Simulation summary

tetragonal Tb$_{2}$FeCoC$_{2}$ in P4$_{2}$/mcm, no. 132 / DFT (r2SCAN) (remark: 4f moments left out) / net magnetic moment 0.00 μB per atom
tetragonal GeVO$_{4}$ in P$\bar{4}$2$_{1}$m, no. 113 / r2SCAN+DMFT at 600 K / magnetic ions' share of the states at the poorer edge of that gap 86 %
triclinic SnMoSe$_{5}$ in P1, no. 1 / r2SCAN+rVV10 / volume 24.9 Å³ per atom
CoFeSe3 in Pmn21 / r2SCAN+rVV10 / largest atomic moment 3.08 μB / magnetisation 0.00 T / size of the spin polarisation at Fermi level 0.00 % / lead of parallel spins over the best other order -40 meV per magnetic atom
orthorhombic LuIrO$_{4}$ in Pnnm, no. 58 / DFT (r2SCAN) / volume 13.0 Å³ per atom
LiCuIn2Te4 in P2221 / r2SCAN+rVV10 (remark: the crystal is unstable) / energy given off on taking up O2 5.05 eV per molecule
tetragonal BaCuFeO$_{3}$ in I4/mmm, no. 139 / r2SCAN+U / largest atomic moment 3.71 μB / magnetisation 0.00 T / lead of parallel spins over the best other order -136 meV per magnetic atom
monoclinic MgNi$_{3}$P$_{2}$ in C2/m, no. 12 / DFT (r2SCAN) / volume 12.5 Å³ per atom
rhombohedral Li$_{3}$SrCuS$_{3}$ in R3m, no. 160 / AFQMC on cohesion (against r2SCAN) / correction by AFQMC to the cohesive energy -0.01 eV per atom
orthorhombic ZnMnO$_{2}$ in Pna2$_{1}$, no. 33 / hybrid DFT (HSE06) / mean altermagnetic splitting in HSE06 0.013 eV
tetragonal Mn$_{4}$NiIrAs in P4/mmm, no. 123 / DFT (r2SCAN) / net magnetic moment 0.00 μB per atom
Cd2TeSe in Pmc21 / hybrid DFT (HSE06) / theoretical band gap 1.44 eV
monoclinic Bi$_{2}$SnS$_{5}$ in C2/m, no. 12 / r2SCAN+rVV10 / volume 24.7 Å³ per atom
orthorhombic Sc$_{3}$WN$_{5}$ in Pnma, no. 62 / DFT (r2SCAN) / volume 11.9 Å³ per atom
rhombohedral vanadium monoxide in R$\bar{3}$m, no. 166 / hybrid DFT (HSE06) / largest atomic moment 2.12 μB / magnetisation 0.00 T
MgSc2GaTiN5 in P3m1 / hybrid DFT (HSE06) / theoretical least direct gap 2.40 eV / theoretical band gap with spin-orbit coupling 1.71 eV